{"formula": "Ca2Pt3Si", "sg": "R-3m", "xc": "r2SCAN meta-GGA", "formation enthalpy [eV/atom]": -1.06}
{"formula": "MoNO3(AsO4)", "sg": "C2", "xc": "r2SCAN+D4", "formation enthalpy [eV/atom]": -1.20}
{"formula": "Rb2Bi2Al2O7", "sg": "P-3m1", "xc": "r2SCAN meta-GGA", "formation enthalpy [eV/atom]": -2.21}
{"formula": "ScNbSn", "sg": "P63/mmc", "xc": "r2SCAN meta-GGA", "formation enthalpy [eV/atom]": -0.22}
{"formula": "antiperovskite Fe3PtN", "xc": "r2SCAN meta-GGA", "formation enthalpy [eV/atom]": -0.22}
{"formula": "Pb3Sn(CO3)4", "sg": "R3m", "xc": "r2SCAN meta-GGA", "formation enthalpy [eV/atom]": -1.44}
{"formula": "Zr2Pt2InSb", "sg": "P-4m2", "xc": "r2SCAN meta-GGA", "formation enthalpy [eV/atom]": -1.10}
{"formula": "Rb2Si3O7", "sg": "R-3m", "xc": "r2SCAN meta-GGA", "formation enthalpy [eV/atom]": -2.71}
{"formula": "CsInO2", "sg": "Pna21", "xc": "r2SCAN meta-GGA", "formation enthalpy [eV/atom]": -1.67}
{"formula": "Nb4WRe2Ru", "sg": "I4/mmm", "xc": "r2SCAN meta-GGA", "formation enthalpy [eV/atom]": -0.28}
{"formula": "Sm3SbO7", "sg": "Amm2", "xc": "r2SCAN meta-GGA", "formation enthalpy [eV/atom]": -3.17}
{"formula": "PtGeSe", "sg": "P213", "xc": "r2SCAN+rVV10", "formation enthalpy [eV/atom]": -0.60}
{"formula": "CuGa3P2S2", "sg": "P-4m2", "xc": "r2SCAN+rVV10", "formation enthalpy [eV/atom]": -0.60}
{"formula": "KIn(CO3)2", "sg": "R-3", "xc": "HSE06 hybrid DFT", "formation enthalpy [eV/atom]": -1.66}
{"formula": "PaZrTc2", "sg": "Fm-3m", "xc": "r2SCAN meta-GGA", "formation enthalpy [eV/atom]": -0.34}
{"formula": "LiPbSeBr", "sg": "P4/nmm", "xc": "optB86b-vdW", "formation enthalpy [eV/atom]": -1.02}